| Compound | Space group | Functional | Result |
|---|---|---|---|
| Sc4Ni2Pt | R-3m, No. 166 | r²SCAN | electrons per atom (filled shells, Sc 3d) 1.9; band centre from the Fermi level (filled shells, Sc 3d) -2.07 eV; electrons per atom (filled shells, Ni 3d) 8.9; band centre from the Fermi level (filled shells, Ni 3d) -2.18 eV; electrons per atom (filled shells, Pt 5d) 8.9; band centre from the Fermi level (filled shells, Pt 5d) -4.22 eV |
| GeOSe | C2, No. 5 | r2SCAN+rVV10 | hole mass (at 7° from the normal to the ab plane) 0.94 m_e; hole mass (along b) 1.5 m_e; hole mass (at 7° from a) 2.5 m_e |
| AgMnF6 | P-1 | r2SCAN+U | elastic constant (C44) 27.4 GPa; elastic constant (C55) 27.5 GPa; elastic constant (C66) 18.1 GPa; elastic constant (C14) 12.9 GPa; elastic constant (C15) -6.8 GPa; elastic constant (C16) 1.0 GPa |
| FrPH2 | Pmmn, No. 59 | r2SCAN+rVV10 | energy above hull 0.0 meV/atom; density 3.93 g/cm³; formation energy with spin-orbit coupling -0.339 eV/atom |
| RbPdH | Cmcm, No. 63 | r2SCAN+SOC | valence spin splitting 0.00 meV; valence spin splitting coefficient α 0.00 eV Å; conduction spin splitting 0.00 meV; conduction spin splitting coefficient α 0.00 eV Å |
| TiTe3 | P21/m | r2SCAN+rVV10 | permittivity at 633 nm (ε1) 8.4; permittivity at 633 nm (ε2) 14 |
| La2ScPd2 | P4/mbm | r²SCAN | nearest neighbours (Pd–Pd) 2.91 Å; nearest neighbours (La–Pd) 2.98 Å; nearest neighbours (Sc–Pd) 3.06 Å |
| NiCu | P-3m1 | r²SCAN | resistivity times mean free path along worst axis 11.5 ×10⁻¹⁶ Ω m² |
| La4CBi2 | I4/mmm, No. 139 | r2SCAN+rVV10 | resistivity times mean free path along worst axis 27.4 ×10⁻¹⁶ Ω m² |
| Ba4ZnTiTa2O12 | P4/mmm | r²SCAN | hole mass (in the ab plane) 0.57 m_e; hole mass (along c) 16 m_e |
| Ba2InAlO5 | P63/mmc, No. 194 | r²SCAN | mean Bader charge (Ba) 1.57 e; mean Bader charge (In) 1.97 e; mean Bader charge (Al) 2.55 e; mean Bader charge (O) -1.53 e |
| MgNi2(SeO3)2Cl2 | C2/m, No. 12 | r2SCAN+U | volume 14.4 Å³/atom |